| crystal | system | method | remark | E_removal (easiest site found, any ligands from the surface) [eV] |
|---|---|---|---|---|
| H-adsorbed monolayer MoS2 at a coverage of 8.6 H nm⁻² | removal of one surface atom as H2S(g), 1.40 nm² supercell | r2SCAN+rVV10 | not checked against measurements; a rebuilt layer, which a real surface needn't reach; an upper bound | -0.79 |
| Br/Si0.5Ge0.5(100)-p(2×2) (buckled dimers) at 13.1 Br nm⁻², from the clean surface | removal of one surface atom as GeBr2(g), 1.23 nm² supercell | r2SCAN+rVV10 | not checked against measurements; a rebuilt layer, which a real surface needn't reach; an upper bound; one random arrangement of the alloy | 1.17 |